Simulation summary

revTPSS gives BaPbZr2O6 [I4mm] a mean atomic volume of 14.8 Å3/atom.
PET-OMat-S (machine-learned potential) predicts that CoRu2Ni [P-6m2] has a Hill shear modulus of 114.2 GPa, a polycrystalline Young's modulus (Hill) of 294.5 GPa, a single-crystal elastic constant C11 of 394.4 GPa, a single-crystal elastic constant C12 of 157.6 GPa, a single-crystal elastic constant C13 of 143.5 GPa and a single-crystal elastic constant C33 of 421.3 GPa.